First-principles data

[r2SCAN+U] Bi2NiO6 (P42/mnm), (110) surface (remark: with the H2O split): H2O adsorption energy (ΔE_ads) at a cationic metal or metalloid center = -1.81 eV
[HSE06] monoclinic WO3 (P21/c): calculated minimum direct band gap = 3.16 eV [measured: smallest direct gap = 3.5 eV (direct optical gap, photoelectrochemical)]
[r²SCAN] orthorhombic Ca3LaPd4 (Amm2): E_form = -0.75 eV/atom
[r²SCAN] tetragonal Er2CuGa (P4/mmm): E_form = -0.48 eV/atom